Simulation summary

Sr2IrB10 [Pbam, No. 55]
functional: r²SCAN
density of states at the Fermi level: 0.19 per eV per atom

Ca3Sn2S7 [Ima2, No. 46]
functional: r²SCAN+SOC
hole-band spin splitting: 1 meV
energy separation of the spin-split conduction bands: 5 meV

Pd2CrSe4 [P4122]
functional: r²SCAN
d(log moment)/d(log volume): 0.74
bulk modulus: 88.9 GPa

Ca2RuCu3Ge4 [P-4m2, No. 115], 99Ru Mössbauer spectrum
functional: r²SCAN
isomer shift (IS) at the Ru site relative to Ru metal: -0.39 mm/s
e²qQ for Ru: -0.35 mm/s
principal EFG component V_zz at the Ru site: -4.55 ×10²¹ V/m²
quadrupole asymmetry parameter for ruthenium: 0.00

CaZrTi2O7 [P-1, No. 2]
functional: r²SCAN
K/μ: 1.89
speed of sound (longitudinal): 8.18 km/s
transverse sound velocity: 4.55 km/s
average elastic wave velocity v_m: 5.07 km/s
Debye characteristic temperature: 668 K
amorphous limit of the lattice thermal conductivity: 1.9 W/(m·K)

CaLaCo4B4 [P4/mmm]
functional: r²SCAN
unscreened plasma frequency: 3.12 eV
rms Fermi velocity ⟨v_F²⟩^(1/2): 3.80 ×10⁵ m/s
resistivity–mean free path product (ρλ): 20.4 ×10⁻¹⁶ Ω m²
lowest free-carrier plasma energy: 2.99 eV
highest plasma frequency ω_p in any direction: 3.18 eV
resistivity–mean free path product along the best axis: 19.8 ×10⁻¹⁶ Ω m²

Ba2Fe2OS2F2 [I4/mmm, No. 139]
functional: r²SCAN
density-of-states mass of conduction electrons: 16 m₀
effective density of states for electrons at T = 300 K: 1.6e+21 cm⁻³
spacing of the two lowest conduction bands in the spin channel of the CBM: 0.57 eV
effective mass (holes): 5.9 m₀
DOS effective mass m*_DOS (holes): 6.9 m₀
effective DOS N_v (T = 300 K): 4.5e+20 cm⁻³

AgGeNbO5 [C2/c]
functional: r²SCAN
theoretical minimum vertical gap between the valence and conduction bands: 2.20 eV

RhPt3Ge2 [Pmc21]
functional: r²SCAN
principal EFG component V_zz at the Rh site: -0.97 ×10²¹ V/m²
quadrupole asymmetry parameter for rhodium: 0.88

C12H8INO2 [Fdd2, No. 43]
functional: r²SCAN+rVV10
minimum carbon–hydrogen bond distance d_min: 1.08 Å
minimum oxygen–nitrogen bond distance d_min: 1.23 Å
nearest-neighbour C–C distance: 1.38 Å
minimum carbon–iodine bond distance d_min: 2.10 Å

TlHgV2Br8 [P1]
functional: r²SCAN+U+rVV10
magnetic moment at the Hg site: -0.32 μB

KBa2USe5 [Immm, No. 71]
functional: r²SCAN+rVV10 shifted to the HSE06 gap
zero-frequency electronic refractive index: 2.38
ε_inf: 5.67
index of refraction at 589 nm: 2.87
optical birefringence (λ → ∞): 0.112
optical birefringence at 589 nm: 0.011
direct absorption onset at α = 1 μm⁻¹: 1.71 eV